Computed values

## t-phase Hf₀.₅Zr₀.₅O₂ (space group P42/nmc) with 6.25 cation% Ge, in-plane lattice fixed to the polar phase's (111) plane at -3% biaxial strain, most stable orientation of this phase, one Hf₁₅Zr₁₅Ge₂O₆₄ special quasirandom structure
r²SCAN+rVV10 results
remark: not checked against measurements; the tetragonal cell is distorted, and is tetragonal only on average
mean optical dielectric constant: 4.80

## t-phase ZrO₂ (space group P42/nmc) with 6.25 cation% Ti, in-plane lattice fixed to the polar phase's (001) plane at 0% biaxial strain, most stable orientation of this phase, one Zr₃₀Ti₂O₆₄ special quasirandom structure
GGA-PBEsol results
remark: not checked against measurements
mean optical dielectric constant: 5.61

## ZrO₂ with the monoclinic P21/c structure, Sc acceptors on 6.25% of the cation sublattice, O-site vacancies (1.56%) providing charge compensation, cell and ions relaxed to zero stress, single Zr₃₀Sc₂O₆₃ SQS cell
HSE results
remark: not checked against measurements
mean optical dielectric constant: 4.46

## monoclinic (P21/c) Hf0.5Zr0.5O2 with Ti on 9.38% of the cation sites, stress-free, one quasi-random Zr15Hf14Ti3O64 cell
r²SCAN+rVV10 results
remark: not checked against measurements
mean optical dielectric constant: 4.91

## Zr-doped tetragonal HfO₂ (P42/nmc, 75% cation substitution) with dopants sequentially filling adjacent cation planes perpendicular to the a axis of the polar phase, fully relaxed Zr₂₄Hf₈O₆₄ supercell
r²SCAN results
remark: not checked against measurements
mean optical dielectric constant: 4.99

## m-ZrO₂ (space group P21/c) with substitutional Ga at 3.12% and Sc at 3.12% of cation sites plus charge-compensating vacancies at 1.56% of O sites, cell and ions relaxed to zero stress, single Zr₃₀GaScO₆₃ SQS cell
LDA results
remark: not checked against measurements
mean optical dielectric constant: 5.24

## Hf₀.₅Zr₀.₅O₂, tetragonal, S.G. P42/nmc, cation sites 12.5% Y and 6.25% W, cell and ions relaxed to zero stress, single Hf₁₃Zr₁₃Y₄W₂O₆₄ SQS cell
GGA-PBEsol results
remark: not checked against measurements; the tetragonal cell is distorted, and is tetragonal only on average
mean optical dielectric constant: 5.31

## P42/nmc-phase HfO₂ whose cation sites are 6.25% Mg and whose O sites are 3.12% vacant, the vacancies compensating the dopant, cell and ions relaxed to zero stress, single Hf₃₀Mg₂O₆₂ SQS cell
r²SCAN+rVV10 results
remark: not checked against measurements; the tetragonal cell is distorted, and is tetragonal only on average
mean optical dielectric constant: 4.61